{"formula": "sodium molybdenum oxide NaMoO2", "sg": "R-3m, #166", "case": "(11-20) face, thickness t = 4.2 Å", "xc": "PBE", "work function Φ [eV]": 2.35}
{"formula": "NiAl3", "sg": "Pnma", "case": "(010) surface, 7.3 Å film", "xc": "optB88-vdW", "work function Φ [eV]": 3.70}
{"formula": "FeB-type YNi", "case": "(001) face, thickness t = 13.5 Å", "xc": "r2SCAN", "work function Φ [eV]": 3.11}
{"formula": "scandium gold germanide ScAuGe", "sg": "P6_3mc, #186", "case": "(11-20) face, thickness t = 4.4 Å", "xc": "PBEsol", "work function Φ [eV]": 4.38}
{"formula": "zirconium titanium telluride ZrTiTe4", "sg": "P2/m, #10", "case": "isolated sheet, 2 monolayers", "xc": "LDA", "work function Φ [eV]": 5.16}
{"formula": "cobalt nickel silicide CoNiSi2", "sg": "Pmn2_1, #31", "case": "(010) face, thickness t = 5.1 Å", "xc": "LDA", "work function Φ [eV]": 5.13}
{"formula": "cobalt copper silicide CoCuSi4", "sg": "R-3m, #166", "case": "(11-20) face, thickness t = 3.9 Å", "xc": "BLYP", "work function Φ [eV]": 4.01}
{"formula": "FeI2", "sg": "P-3m1", "case": "sheet, 1 layer", "xc": "LDA", "remark": "not the ground state", "work function Φ [eV]": 5.03}
{"formula": "marcasite chromium diantimonide", "case": "(010) face, thickness t = 6.9 Å", "xc": "r2SCAN", "remark": "not the ground state", "work function Φ [eV]": 4.86}
{"formula": "titanium iridium silicide TiIrSi2", "sg": "P2_1/m, #11", "case": "(010) face, thickness t = 8.0 Å", "xc": "PBE", "work function Φ [eV]": 4.63}
{"formula": "orthorhombic nickel monogermanide", "sg": "Pnma, #62", "case": "(001) face, thickness t = 8.6 Å", "xc": "r2SCAN", "work function Φ [eV]": 4.62}
{"formula": "WMo intermetallic", "sg": "Pmmm, #47", "case": "(001) face, thickness t = 6.7 Å", "xc": "PBEsol", "work function Φ [eV]": 4.83}
{"formula": "manganese monoantimonide (MnSb)", "sg": "P6_3/mmc, #194", "case": "(11-20) face, thickness t = 4.0 Å", "xc": "PBEsol", "work function Φ [eV]": 4.48}
{"formula": "ScNbC2", "sg": "R-3m", "case": "(11-20) surface, 9.5 Å film", "xc": "PBEsol", "work function Φ [eV]": 3.52}
{"formula": "alpha-LiBi", "case": "(110) face, thickness t = 9.4 Å", "xc": "PBEsol", "work function Φ [eV]": 3.78}
{"formula": "β-tin-type InSb", "sg": "I-4m2", "case": "(100) surface, 8.7 Å film", "xc": "PBEsol", "work function Φ [eV]": 4.39, "measured": "InSb (zinc blende, F-43m): work function = 4.77 eV"}